Computed values

monoclinic palladium titanium sulfide PdTi4S8 [C2/m, monoclinic] was studied in r²SCAN, where its G equals 35.3 GPa, its elastic modulus equals 89.5 GPa, its Poisson's ratio equals 0.27, its density equals 3.83 g/cm³, its incompressibility K equals 60.7 GPa and its universal anisotropic index equals 1.5.
Within r²SCAN, tetragonal Sr2LaZn2 intermetallic [P4/mbm, tetragonal] is found to have a N(EF) of 0.74 per eV per atom.
orthorhombic YSc2Ag intermetallic [Pnma, orthorhombic] was studied in r²SCAN, where its cell volume per atom equals 25 Å^3/atom.
hexagonal YPdPtAl intermetallic [P-6m2, hexagonal] was studied in r²SCAN, where its EFG tensor eigenvalue Vzz for Pd equals -2.48 ×10²¹ V/m², its Pd quadrupolar asymmetry parameter ηQ equals 0.00, its absolute value of eQV_zz/h at the palladium nucleus equals 39.7 MHz, its highest nuclear quadrupole resonance frequency of palladium equals 11.9 MHz, its EFG tensor eigenvalue Vzz for Al equals 3.38 ×10²¹ V/m² and its Al quadrupolar asymmetry parameter ηQ equals 0.00.